At the PBE0@PBE level, Sb4SeTe5 (space group Cm, #8) (remark: doubtful: the step to a band edge, which was taken from another method's bands, may not hold here) shows a calculated smallest valence-to-conduction band gap at the same k-point of 0.332 eV.